With r2SCAN, we obtain for Al2As3In2N (space group P-4m2) a lowest zone-center optical phonon frequency (negative if imaginary) of 61.70 cm⁻¹.